## diamond cubic Si (Fd-3m), Au on Si's site next to In on Si's site, charge -2, atom: Au with 3 Si at 2.35 Å and 1 In at 2.71 Å, part of the defect
HSE06 ΔSCF on r²SCAN geometries results
remark: such values missed their lab check, which had only other elements; the reference defect: the ground state's spin is unsure; one k-point can split like atoms by about 0.3 eV; the frozen core may make Au's shifts too large
Au 4f binding energy minus that of gold substituting for silicon in charge state -1: -0.72 eV